We ran r2SCAN with semicore states on an O atom (bonded to 2 In, 1 Ga and 1 Zn at 1.86 to 2.24 Å) in low-density amorphous InGaZnO4 (5.53 g/cm³) (pristine, quenched model 5) (remark: such values missed their lab check; a learned potential made the glass) and found that its quadrupole coupling C_Q of ¹⁷O is -3.03 MHz.